{"compound": "tetragonal polymorph of Hf0.5Zr0.5O2 (P42/nmc) with 3.12% of its cation sites taken by Sc and 3.12% by Ta", "system": "zero stress, one Hf15Zr15ScTaO64 special quasirandom structure (SQS)", "method": "HSE06 on r2SCAN+rVV10 geometries", "remark": "not checked against measurements", "computed E_g (counting any defect levels) [eV]": 5.6}